{"compound": "Ir₈V₃NbSc₄Sb₈", "space_group": "P4̄, no. 81", "system": "gap: HSE06, wavelength: 365, period: 100, width: 30, height: 100", "method": "Meep, on r2SCAN with the gap of HSE06", "wire-grid polarizer extinction ratio at 365 nm [dB]": 32.7, "pass-axis transmittance of the wire grid at 365 nm [%]": 71}
{"compound": "HgAsP", "space_group": "R3m, no. 160", "method": "HSE06, with r2SCAN's spin-orbit correction", "computed photodiode band gap [eV]": 0.83}
{"compound": "Cu₃Mg₂Li", "space_group": "P6₃/mmc, no. 194", "method": "DFT (r2SCAN)", "hyperbolic bandwidth [eV]": 0.00, "metric chroma (C*)": 10, "CIELAB lightness": 92, "a* value": -1, "yellowness (b*)": 10, "minimum plasma energy over polarizations [eV]": 4.13}
{"compound": "AlGaO₃", "space_group": "R3c, no. 161", "method": "DD-RSH-CAM with spin-orbit coupling", "computed bandgap difference (lowest direct − fundamental, DD-RSH-CAM) [eV]": 0.07}
{"compound": "half-Heusler TiFeTe", "system": "(110) surface, spin-paired calculation", "method": "r2SCAN+rVV10", "surface energy γ [J m-2]": 1.90}
{"compound": "Al₆SiTe₃O₂₀", "space_group": "Cmmm, no. 65", "method": "DFT (r2SCAN)", "density ρ [g/cm³]": 5.24, "energy above the convex hull of competing phases [meV atom⁻¹]": 42, "cohesive energy [eV/atom]": 5.40}
{"compound": "ScCu₃O₆", "space_group": "Cmmm, no. 65", "method": "Boltzmann equation in the hybrid HSE06", "remark": "without scattering by spins, k-mesh untested", "lattice thermal conductivity anisotropy ratio κ_max/κ_min at 300 K (BTE, HSE06)": 1.14, "HSE06 Boltzmann-transport lattice thermal conductivity κl along the poorest-conducting direction at 300 K [W/(m K)]": 9.89, "average lattice thermal conductivity at 300 K (HSE06) [W/(m K)]": 10.7}
{"compound": "Ag₂PtH₂", "space_group": "Cmcm, no. 63", "method": "r2SCAN+rVV10", "volume per atom [Å³ per atom]": 12.0}
{"compound": "Ga₄ZnTaHfGe", "space_group": "P2, no. 3", "system": "(100) surface", "method": "DFT (r2SCAN)", "surface energy γ [J m-2]": 1.36}
{"compound": "Hf2As3", "space_group": "P4/nmm", "method": "DFT (r2SCAN)", "volume per atom [Å³ per atom]": 19.8}
{"compound": "HfO2", "space_group": "Pbca", "measured": "HfO2 (phase not stated): formation enthalpy -1145 kJ/mol (298 K)", "method": "DFT (r2SCAN)", "formation energy per atom [eV/atom]": -3.79}
{"compound": "BaP₂O₆", "space_group": "P3̄1m, no. 162", "method": "DFT (r2SCAN)", "magnetic moment [μB/atom]": 0.00}